DFT results

a single Au adatom on monolayer WSe2 | r2SCAN+rVV10 | distance to the nearest Se atom (at its lowest site): 2.53 Å | height above the clean surface's outermost atom (at its lowest site): 2.24 Å | Bader charge (at its lowest site): -0.13 e | magnitude of its Hirshfeld spin moment (at its lowest site): 0.62 μB
H interstitial defect in amorphous InGaZnO₄, cooling rate = 3 K/ps, mean over O sites bonded to 1 In + 3 Zn | DFT-r2SCAN (remark: a learned potential made the glass; not checked against measurements) | energy relative to the average O site (charge +1): -0.23 eV
single Mn adatom on a free-standing h-BN monolayer containing a divacancy, where it lands | r2SCAN+rVV10 (remark: this method missed its lab check) | distance from the sheet's mid-plane: 0.47 Å
α-quartz SiO2 (P3221), Zn on Si's site, in its lowest form at each charge | DFT-HSE06 (remark: depends on the cell's size; not checked against measurements) | pressure coefficient of the transition level's height above the valence band (0/-1): -104 meV/GPa | pressure coefficient of the transition level's depth below the conduction band (0/-1): 209 meV/GPa